First-principles data

elemental silicon, pair made of a single vacancy and substitutional Sn (V_Si–Sn_Si), charge -2, atom: Si with 3 Si at 2.35 to 2.39 Å and 1 Sn at 2.81 Å, 2.3 Å from the defect by PBEsol ΔSCF on r²SCAN geometries (remark: such values missed their lab check; one k-point can split like atoms by about 0.3 eV; the frozen core may make Si's shifts 10 to 20% too large) → core-level Si 2p binding-energy shift (relative to the perfect crystal) -0.99 eV
amorphous In-Ga-O (In:Ga = 3:1) containing one interstitial O₂ molecule, charge -2, as a peroxide ion, with O bonded to In at 2.18 Å, In at 2.22 Å, and O bonded to Ga at 2.25 Å, In at 2.34 Å, In at 2.34 Å by r2SCAN meta-GGA (remark: a learned potential made the glass) → O-O bond length 1.485 Å, highest harmonic wavenumber of the defect's atoms, with the host held 867 cm-1, mean Bader charge of that O -0.72 e
amorphous In-Ga-Zn oxide (In:Ga:Zn = 2:1:1), O atom (bonded to 2 In and 2 Ga; to 2 In and 1 Ga without the defect; 3.33 Å from the defect) at an O vacancy (charge 0; the missing O was bonded to 2 In and 2 Zn; nearest metals In at 1.3 Å, In at 1.8 Å, Zn at 2.3 Å, Zn at 2.7 Å and Ga at 3.5 Å) by r2SCAN meta-GGA (remark: not checked against measurements; a learned potential made the glass; includes a lasting rearrangement of the glass; with the core hole its sign may differ) → initial-state O 1s binding-energy shift (relative to its element's mean in the defect-free film) 0.38 eV, initial-state O 1s binding-energy shift (relative to the same atom without the defect) 0.43 eV
atomic Cl adsorbed on Al/Ni-terminated NiAl(110) precovered with 7.5 AlCl per nm², lateral cell area: 0.94 nm² by rev-vdW-DF2 (remark: the layer rearranges into a higher form than its reference, and a lower one may exist; an adsorbed state may be short-lived) → shortest bond from adsorbate Cl to surface Al 2.40 Å, shortest bond from adsorbate Cl to surface Ni 2.47 Å
gas-phase reaction BMe2(NiPr2) → BHMe2 + iPrN=CMe2 by PBE0-D3(BJ) → magnitude of the transition state's imaginary frequency 199 cm-1, C-H distance in the transition state (breaking bond) 2.011 Å, B-N distance in the transition state (breaking bond) 1.781 Å, B-H distance in the transition state (forming bond) 1.237 Å
porous carbon-doped oxide (SiCOH) with a methyl-to-silicon ratio of 2:3 (Si₂₇C₁₈O₄₅H₅₄ supercell), one CH4 molecule, at the limiting aperture of a single model cell, centered 2.79 Å from the closest atom of the undeformed glass, with a nearest contact of 2.40 Å from diffusant H to network H by PBE0-D3(BJ) on r²SCAN+rVV10 geometries (remark: not checked against measurements; the glass is a bond-switching model; what the saddle joins is unconfirmed; one of the path's saddles is unconfirmed, so the barrier may be too low; a lower path may be missing; the top is approximate, as no saddle converged) → barrier to permeation (highest point of the easiest path through the glass, relative to the free gas) -0.15 eV, barrier to diffusion (highest point of the easiest path through the glass, relative to the lowest site) 0.14 eV
monoclinic ordered Hf₀.₅Zr₀.₅O₂ [Pc, no. 7], pair made of a Zr-site vacancy and W substituting for Hf (V_Zr–W_Hf), chemically ordered alloy, most stable configuration at every charge state by r2SCAN meta-GGA (remark: not checked against measurements) → transition level above valence band (-2/-3) 2.96 eV, pressure coefficient of the transition level's height above the valence band (-2/-3) -1 meV/GPa, pressure coefficient of the transition level's depth below the conduction band (-2/-3) 14 meV/GPa
sapphire (aluminum(III) oxide), Ta substituting for Al (Ta_Al), most stable geometry for each charge state by HSE06 hybrid DFT (remark: not checked against measurements) → lowest principal value of the elastic dipole (positive if it expands the crystal) (charge +2, Fermi level at the valence band top) 10.4 eV, middle principal value of the elastic dipole (positive if it expands the crystal) (charge +2, Fermi level at the valence band top) 10.4 eV, highest principal value of the elastic dipole (positive if it expands the crystal) (charge +2, Fermi level at the valence band top) 25.8 eV
bond scission of adsorbed CCCHCCHO that gives CCCHCCO* and H* on copper (111) by RPBE//rev-vdW-DF2 → activation barrier from the adsorbed reactant 1.08 eV
amorphous TiO₂ with 4.1×10¹⁴ OH/cm², reaction Ru(cymene)(chd) → Ru(cymene)* + chd (Ru(cymene)(chd) = (1,3-cyclohexadiene)(p-cymene)ruthenium), 1.46 nm² surface unit cell, gas-phase pressure of 10 Pa by transition-state theory on HSE06-D3(BJ)//r²SCAN+rVV10 (remark: r2SCAN+rVV10 missed its lab check on sticking probabilities; a higher saddle may lie on the way; a lower path may exist; a spin crossing wasn't calculated; one patch of a glass that a learned potential made; the saddle covers only part of the step; with estimated vibrations) → log10 of the net rate per site in s⁻¹, ignoring competing reactions (150 °C) -8.8, log10 of the net rate per site in s⁻¹, ignoring competing reactions (250 °C) -5.0, log10 of the net rate per site in s⁻¹, ignoring competing reactions (350 °C) -4.1, log10 of the net rate per site in s⁻¹, ignoring competing reactions (450 °C) -3.5
wurtzite GaN co-doped with Zn (4.17% of cation sites) and Sn (4.17% of cation sites), zero stress, one Ga₄₄Zn₂Sn₂N₄₈ special quasirandom structure (SQS) by r²SCAN+rVV10 → density 6.195 g/cm³, effective polar phonon frequency (perpendicular to c) 546 cm-1, effective polar phonon frequency (along c) 523 cm-1
α-cristobalite SiO₂ (101) with silanol number αOH = 4.9 nm⁻² (single silanols), O atom (in Cl3HOW; bonded to H and W) of the adsorbed product of the step O-WCl4* + H2O → O-WCl3(OH)* + HCl (earlier: WCl5 binds at O-H and loses Cl as HCl), at a coverage of 0.61/nm² by r²SCAN ΔSCF on r²SCAN+rVV10 geometries (remark: its lab check passed, but had no case like this; the product may have lower forms) → initial-state part of the O 1s shift (relative to the substrate's own line) 0.79 eV
gas-phase dissociation Hf(SMe)4⁻ → Hf(SMe)3⁻ + SMe by ωB97M-V//ωB97X-D3(BJ) (remark: not checked against measurements; a ground state's spin is unsure) → dissociation energy at 0 K 4.26 eV
gaseous AuBr3, name: gold tribromide by ωB97M-V without VV10//ωB97X-D3(BJ) → dipole moment 0.04 D
β-Si3N4 [P63/m], interstitial Pt, charge +1, spin 1/2, about Ci symmetry, nucleus: N with 3 Si at 1.77 Å and 1 Pt at 2.40 Å, 2.4 Å from the atom with the most spin, mean of 4 alike by DD-PBE0 on HSE06 geometries → isotropic ¹⁴N hyperfine coupling a 17.9 MHz, axial ¹⁴N hyperfine coupling b (A∥ = a + 2b) 4.10 MHz, quadrupole coupling eQVzz/h of ¹⁴N -0.93 MHz, net spin on the atom (in its Voronoi cell) 0.074 electrons
amorphous In-Ga-Zn oxide (In:Ga:Zn = 1:3:2), O vacancy holding one H (charge 0; as H on metal; the missing O was bonded to 2 Ga and 1 Zn; nearest metals Ga at 1.6 Å, Ga at 1.9 Å, Zn at 2.2 Å, Ga at 3.2 Å and Ga at 3.3 Å) by r2SCAN meta-GGA (remark: not checked against measurements; a learned potential made the glass; this form is never the stable one in HSE06) → standard deviation of the whole ESR pattern from In, Ga and H hyperfine splittings 87.7 mT, standard deviation of the whole ESR pattern from In, Ga and H hyperfine splittings (without the nucleus that adds most) 9.1 mT, participation ratio of the spin (as a share of a cell of about 170 atoms) 0.038
amorphous mixed oxide of indium, gallium and zinc in the atomic proportions 1:1:4, O atom (bonded to 2 In and 2 Zn; 3.18 Å from the defect) at an O vacancy holding one H (charge -1; as H on metal; the missing O was bonded to 1 In, 1 Ga and 2 Zn; nearest metals Zn at 1.6 Å, In at 1.6 Å, Zn at 2.1 Å, Zn at 2.4 Å and Ga at 2.9 Å) by HSE06 on r²SCAN geometries (remark: such values missed their lab check; a learned potential made the glass; it may ionize in a larger cell; metals trap two of the electrons, and in HSE06 such forms are almost never as stable as charge +1) → quadrupole coupling C_Q of ¹⁷O 4.88 MHz
O-loss channel forming SOF⁻ in DEA to gaseous SO₂F by r²SCAN-D4//ωB97X-D3(BJ) (remark: not checked against measurements) → thermochemical threshold energy at 0 K 2.74 eV
stepped Rh(211) with one Rh atom at a depth of 4.5 Å replaced by Ti by r²SCAN+rVV10 on rescaled rev-vdW-DF2 geometries (remark: the same calculation in rev-vdW-DF2 missed its lab check on pure metals; the slab may have a lower magnetic state) → substitution energy (Ti taken from solid Ti, Rh returned to solid Rh) -2.37 eV
Cl-loss channel forming MoF₃⁻ in DEA to gaseous MoF₃Cl by PBE0-D3(BJ)//ωB97X-D3(BJ) (remark: not checked against measurements; a ground state's spin is unsure) → thermochemical threshold energy at 0 K 2.12 eV
gas-phase dissociation SiMe⁺ → Si + CH3⁺ by ωB97M-V//ωB97X-D3(BJ) (remark: not checked against measurements) → dissociation energy at 0 K 5.98 eV
cubic nickel disilicide [Fm-3m, no. 225], substrate-free layer, 3.05 nm thick, parallel to the (110) plane, 16-layer slab at 300 K, current in the [1-10] direction by RPBE on rescaled r²SCAN geometries (remark: not checked against measurements) → ballistic conductance per width (Fermi level shifted by -0.2 eV) 17.2 G₀/nm, ballistic conductance per width (Fermi level shifted by -0.1 eV) 18.0 G₀/nm, ballistic conductance per width (Fermi level shifted by +0.1 eV) 18.7 G₀/nm, ballistic conductance per width (Fermi level shifted by +0.2 eV) 21.2 G₀/nm
amorphous In-Ga oxide (In:Ga = 1:1), O atom (neighbours Ga at 1.83 Å (which has 5 O), In at 2.09 Å (6 O), In at 2.24 Å (6 O)), defect-free, quenched sample 4, 1 eV broadening, energy scale calibrated to ZnO's measured peak by r²SCAN with half a core hole (remark: not checked against measurements; a learned potential made the glass) → peak cross-section of the O K-edge absorption (1st of 3 peaks) 0.89 Mb, peak cross-section of the O K-edge absorption (2nd of 3 peaks) 1.01 Mb, peak cross-section of the O K-edge absorption (3rd of 3 peaks) 0.45 Mb
chlorine-on-oxygen substitutional defect in amorphous indium-gallium-zinc oxide (In:Ga:Zn molar ratio of 3:1:1), charge +1, as a chloride ion, with Cl bonded to Ga at 2.26 Å, In at 2.46 Å, In at 2.75 Å by r2SCAN meta-GGA (remark: a learned potential made the glass) → highest harmonic wavenumber of the defect's atoms, with the host held 307 cm-1, Bader charge of that Cl -0.59 e